DFT results

Compound; Space group; Case; Theory; Remark; A_iso(⁶⁹Ga) [MHz]; ⁶⁹Ga anisotropic hyperfine parameter b (A∥ = a + 2b) [MHz]
beta-Ga2O3; -; Li–Ti defect pair (Li_{Ga}–Ti_{Ga}), charge +1, spin 1, on the Ga site with 4 O at a mean 1.84 Å and the Ga site with 6 O at a mean 2.00 Å, about C1 symmetry, nucleus: Ga with 4 O at 1.82 to 1.89 Å, 1.89 Å from the atom with the most spin; PBEsol on HSE06 geometries; the isotropic part lacks core polarization; -35.7; 0.71
wurtzite GaN; P63mc; Be on Ga's site next to interstitial F, charge -1, spin 1/2, about Cs symmetry, nucleus: Ga with 4 N at 1.87 to 1.96 Å, 1.87 Å from the atom with the most spin; PBEsol on HSE06 geometries; the isotropic part lacks core polarization; -85.8; 1.66
zinc-blende GaAs; F-43m; Ga–N defect pair (Ga_{As}–N_{As}), charge 0, spin 1, about Cs symmetry, nucleus: Ga with 3 As at 2.44 to 2.45 Å and 1 Ga at 2.59 Å, 2.59 Å from the atom with the most spin, mean of 2 alike; r2SCAN on HSE06 geometries; "the ground state is unsure; the isotropic part lacks core polarization; in a test radical the isotropic part was over 25% off the all-electron value"; 150; 35.1